{"formula": "orthorhombic NiSi", "sg": "Pmmn, orthorhombic", "case": "(100)-oriented surface, film thickness 7.4 Å", "xc": "PBE", "density of states within about 0.2 eV of the Fermi level [states/eV per atom]": 0.443}
{"formula": "rhombohedral Si2CGe", "sg": "R3m, rhombohedral", "xc": "PBEsol", "density of states within about 0.2 eV of the Fermi level [states/eV per atom]": 0.241, "mean Fermi velocity [10⁵ m/s]": 8.324}
{"formula": "C14 Laves phase NbFe2", "case": "(10-10)-oriented surface, film thickness 8.1 Å", "xc": "PBEsol", "density of states within about 0.2 eV of the Fermi level [states/eV per atom]": 1.517, "spin polarisation near the Fermi level [%]": -8.65, "largest spin moment on one atom [μB]": 2.073}
{"formula": "hexagonal TiMoN2", "sg": "P-6m2, hexagonal", "case": "(11-20)-oriented surface, film thickness 5.2 Å", "xc": "PBEsol", "density of states within about 0.2 eV of the Fermi level [states/eV per atom]": 0.677}
{"formula": "tetragonal RhNiAs", "sg": "P4/nmm, tetragonal", "case": "(100)-oriented surface, film thickness 3.6 Å", "xc": "r2SCAN", "density of states within about 0.2 eV of the Fermi level [states/eV per atom]": 0.711}
{"formula": "TaN", "sg": "P63/mmc", "xc": "PBE", "density of states within about 0.2 eV of the Fermi level [states/eV per atom]": 0.259, "mean Fermi velocity [10⁵ m/s]": 4.791}
{"formula": "trigonal InAl2", "sg": "P-3m1, trigonal", "case": "(10-10)-oriented surface, film thickness 8.0 Å", "xc": "PBE+D3(BJ)", "density of states within about 0.2 eV of the Fermi level [states/eV per atom]": 0.492}
{"formula": "monoclinic Mn2Fe3", "sg": "C2/m, monoclinic", "case": "(001)-oriented surface, film thickness 13.3 Å", "xc": "PBEsol", "density of states within about 0.2 eV of the Fermi level [states/eV per atom]": 1.143, "spin polarisation near the Fermi level [%]": 34.34, "largest spin moment on one atom [μB]": 3.281}
{"formula": "AuAgSn2", "sg": "P-3m1", "xc": "PBEsol", "density of states within about 0.2 eV of the Fermi level [states/eV per atom]": 0.345, "mean Fermi velocity [10⁵ m/s]": 10.91}
{"formula": "Hg", "sg": "P6/mmm", "case": "(11-20) surface, 11.2 Å film", "xc": "PBE", "density of states within about 0.2 eV of the Fermi level [states/eV per atom]": 0.175}
{"formula": "monoclinic Pd2Ni3", "sg": "C2/m, monoclinic", "xc": "PBEsol", "density of states within about 0.2 eV of the Fermi level [states/eV per atom]": 1.589, "spin polarisation near the Fermi level [%]": -78.65, "largest spin moment on one atom [μB]": 0.744}
{"formula": "delta-NbNi3", "case": "(100)-oriented surface, film thickness 6.3 Å", "xc": "PBEsol", "density of states within about 0.2 eV of the Fermi level [states/eV per atom]": 0.491}